Crystal  Symmetry  Case  Theory  Isotropic HFCC for ¹³C [MHz]  Dipolar ¹³C hyperfine coupling constant T (A∥ = a<sub>iso</sub> + 2T) [MHz]  Site spin magnetisation (Voronoi-cell integration) [electrons]
4H-carborundum  P6<sub>3</sub>mc  complex of a C-on-Si antisite and a C-on-Si antisite, 4H polytype, charge +1, spin 1/2, on the quasi-cubic site of Si and the quasi-cubic site of Si, about C1 symmetry, nucleus: C with 4 Si at 1.87 to 1.90 Å, 2.92 Å from the atom with the most spin  PBEsol on HSE06 geometries  12.1  5.13  0.047
C  Fd-3m  Pt on C's site, charge -1, spin 3/2, about Td symmetry, nucleus: C with 4 C at 1.49 to 1.56 Å, 2.59 Å from the atom with the most spin, mean of 12 alike  PBEsol on HSE06 geometries  -0.26  0.51  0.022